Simulation summary

iridium monosilicide (space group Pnma, orthorhombic), Re at the Ir position (ReIr); optB86b-vdW on r2SCAN geometries (remark: not checked against measurements); solution energy (against bulk Re and bulk Ir): 1.40 eV
Ru interstitial in a-TiSi2O6, charge q = -1, EF − E_VBM = Eg/2, mean of the per-cell minimum-energy sites; PBEsol on r2SCAN geometries (remark: not checked against measurements; a learned potential made the glass); solution energy (against bulk Ru): 5.58 eV; solution energy (against a free Ru atom): -2.18 eV
gold (space group Fm-3m, cubic), substitutional Ir atom (IrAu); DFT-r2SCAN (remark: not checked against measurements); solution energy (against bulk Ir): 1.28 eV
molybdenum disilicide (space group I4/mmm, tetragonal), Co at the Mo position (CoMo), chemical-potential range limited by precipitation of the pure elements or by vacancies forming spontaneously, without other compounds as competing phases; optB86b-vdW on r2SCAN geometries (remark: not checked against measurements; may not be converged with the cell's size); solution energy (Mo-rich, Co from bulk Co): 1.81 eV; solution energy (Si-rich, Co from bulk Co): 0.43 eV
niobium trialuminide (space group I4/mmm, tetragonal), N interstitial defect (N_i), most favorable position, N surrounded by 5 Al and 1 Nb atoms, with respect to N in gaseous N2; PBEsol on rescaled r2SCAN geometries (remark: not checked against measurements); solution energy (without zero-point energy): 0.49 eV; solution energy (with zero-point energy from r2SCAN): 0.51 eV
an extra Ge atom in porous organosilicate glass (SiCOH) with two methyl groups to three Si, charge +2, Fermi level at mid-gap, mean over cells' lowest sites; DFT-r2SCAN (remark: not checked against measurements; the glass is a bond-switching model); solution energy (against bulk Ge): 4.93 eV; solution energy (against a free Ge atom): 1.06 eV
tantalum (space group Im-3m, cubic), B interstitial defect (B_i), minimum-energy position, CN = 6 (B–Ta), via dissociation of B2H6 into dissolved B and free H2; DFT-r2SCAN (remark: this method missed its lab check on heats of solution); solution energy (without zero-point energy): 0.05 eV; solution energy (with zero-point energy): -0.27 eV
Co interstitial in a-Ge2As3Se5, charge q = +1, EF − E_VBM = Eg/2, mean of the per-cell minimum-energy sites; HSE06 on r2SCAN geometries (remark: not checked against measurements; a learned potential made the glass; the guest binds to a flaw of the glass in some cells); solution energy (against a free Co atom): -3.57 eV
diniobium nitride (space group P-31m, trigonal), Ga at the N position (GaN), energetically preferred site among the inequivalent ones; optB86b-vdW on r2SCAN geometries (remark: not checked against measurements); solution energy (against bulk Ga and N2): 6.08 eV
trimolybdenum silicide (space group Pm-3n, cubic), Re at the Mo position (ReMo), chemical-potential range limited by precipitation of the pure elements or by vacancies forming spontaneously, without other compounds as competing phases; PBEsol on r2SCAN geometries (remark: not checked against measurements); solution energy (Mo-rich, Re from bulk Re): 0.48 eV; solution energy (Si-rich, Re from bulk Re): -0.01 eV
Ti2AlN (space group P63/mmc, hexagonal), Ga at the Al position (GaAl); RPBE on r2SCAN geometries (remark: not checked against measurements); solution energy (against bulk Ga and bulk Al): -0.09 eV
palladium silicide (space group P-62m, hexagonal), Ag at the Pd position (AgPd), lowest-energy inequivalent site, rich limits bounded by the elemental phases or spontaneous vacancy formation, competing compounds not considered; RPBE on r2SCAN geometries (remark: not checked against measurements); solution energy (Pd-rich, Ag from bulk Ag): 0.98 eV; solution energy (Si-rich, Ag from bulk Ag): -0.01 eV
RuTi (space group Pm-3m, cubic), Os at the Ti position (OsTi), chemical-potential range limited by precipitation of the pure elements or by vacancies forming spontaneously, without other compounds as competing phases; PBEsol on r2SCAN geometries (remark: not checked against measurements; may not be converged with the cell's size); solution energy (Ru-rich, Os from bulk Os): 1.40 eV; solution energy (Ti-rich, Os from bulk Os): 2.91 eV
rhodium aluminide (space group Pm-3m, cubic), Co at the Al position (CoAl); RPBE on r2SCAN geometries (remark: not checked against measurements); solution energy (against bulk Co and bulk Al): 2.09 eV
Ta2AlC (space group P63/mmc, hexagonal), Nb interstitial defect (Nb_i); optB86b-vdW on r2SCAN geometries (remark: not checked against measurements; it pushes an atom of Al off its site); solution energy (against bulk Nb): 2.77 eV
Ta4N5 (space group I4/m, tetragonal), Bi at the Ta position (BiTa), chemical-potential range limited by precipitation of the pure elements or by vacancies forming spontaneously, without other compounds as competing phases; optB86b-vdW on r2SCAN geometries (remark: not checked against measurements); solution energy (Ta-rich, Bi from bulk Bi): 7.62 eV; solution energy (N-rich, Bi from bulk Bi): 5.06 eV
ZrB2 (space group P6/mmm), Ag on B's site; optB86b-vdW on r2SCAN geometries (remark: not checked against measurements; may not be converged with the cell's size); solution energy (against bulk Ag and bulk B): 5.49 eV
Ta5N6 (space group P63/mcm), Pd on Ta's site, the lowest of the inequivalent sites; DFT-r2SCAN (remark: not checked against measurements; the ideal crystal is unstable in this method); solution energy (against bulk Pd and bulk Ta): 3.17 eV
trinickel silicide (space group Pm-3m, cubic), Li interstitial defect (Li_i); DFT-r2SCAN (remark: not checked against measurements); solution energy (against bulk Li): 3.71 eV
titanium disilicide (space group Fddd, orthorhombic), Bi at the Si position (BiSi), chemical-potential range limited by precipitation of the pure elements or by vacancies forming spontaneously, without other compounds as competing phases; RPBE on r2SCAN geometries (remark: not checked against measurements); solution energy (Ti-rich, Bi from bulk Bi): 1.64 eV; solution energy (Si-rich, Bi from bulk Bi): 2.42 eV
Nb4N3 (space group I4/mmm), Cd on Nb's site, the lowest of the inequivalent sites, rich limits set by the pure elements or spontaneous vacancies, ignoring other compounds; optB86b-vdW on r2SCAN geometries (remark: not checked against measurements); solution energy (Nb-rich, Cd from bulk Cd): 3.40 eV; solution energy (N-rich, Cd from bulk Cd): 1.39 eV
hexagonal V₂AlC (space group P6₃/mmc), bismuth incorporated on the aluminum sublattice; optB86b-vdW on r2SCAN geometries (remark: not checked against measurements; may not be converged with the cell's size); solution energy (against bulk Bi and bulk Al): 1.72 eV
RhSi (space group Pnma), P trapped at a vacancy of Rh, P next to 5 Rh and 3 Si, one Si atom moved from its own site to a site of Rh, including the vacancy's formation, P taken from P2 gas, removed Rh referred to the pure element; RPBE on rescaled r2SCAN geometries (remark: not checked against measurements); solution energy (without zero-point energy): 2.26 eV; solution energy (with zero-point energy from r2SCAN): 2.30 eV
hafnium (space group P63/mmc, hexagonal), substitutional Zr atom (ZrHf); DFT-r2SCAN (remark: not checked against measurements); solution energy (against bulk Zr): 0.01 eV
amorphous CaMgSi2O6, one triplet O2 molecule, at one cell's lowest site, centred 1.71 Å from the nearest atom of the undisturbed glass, closest contact O to Ca 2.46 Å; r2SCAN+rVV10 (remark: not checked against measurements; a learned potential made the glass; bonds of the glass change; the search can miss sites where the gas takes an electron or reacts); solution energy (from the free gas, negative if bound): 0.33 eV; zero-point correction to the solution energy: 0.04 eV
HfO2 (amorphous), one triplet O2 molecule, energetically preferred site in one glass model, centered 1.98 Å from the nearest atom of the unperturbed network, closest approach O–O at 2.16 Å; rev-vdW-DF2 on r2SCAN+rVV10 geometries (remark: not checked against measurements; a learned potential made the glass; the search can miss sites where the gas takes an electron or reacts; the gas is partly an ion, which semilocal DFT favours; some of the gas's spin passes to the glass); solution energy (from the free gas, negative if bound): 1.22 eV
niobium nitride (space group P-6m2, hexagonal), Fe at the N position (FeN), chemical-potential range limited by precipitation of the pure elements or by vacancies forming spontaneously, without other compounds as competing phases; RPBE on r2SCAN geometries (remark: not checked against measurements); solution energy (Nb-rich, Fe from bulk Fe): 5.66 eV; solution energy (N-rich, Fe from bulk Fe): 7.57 eV
Mo3Al (space group Pm-3n, cubic), Co at the Al position (CoAl); PBEsol on r2SCAN geometries (remark: not checked against measurements); solution energy (against bulk Co and bulk Al): 1.45 eV
tantalum nitride (space group P-6m2, hexagonal), Ga interstitial defect (Ga_i); RPBE on r2SCAN geometries (remark: not checked against measurements; it pushes an atom of N off its site); solution energy (against bulk Ga): 9.98 eV
ZrC (space group Fm-3m), Ge on C's site, rich limits set by the pure elements or spontaneous vacancies, ignoring other compounds; DFT-r2SCAN (remark: not checked against measurements); solution energy (Zr-rich, Ge from bulk Ge): 1.66 eV; solution energy (C-rich, Ge from bulk Ge): 2.81 eV
hafnium diboride (space group P6/mmm, hexagonal), Ta interstitial defect (Ta_i); PBEsol on r2SCAN geometries (remark: not checked against measurements; may not be converged with the cell's size; it pushes an atom of B off its site); solution energy (against bulk Ta): 14.60 eV
NbB2 (space group P6/mmm), Li on Nb's site; PBEsol on r2SCAN geometries (remark: not checked against measurements); solution energy (against bulk Li and bulk Nb): 0.50 eV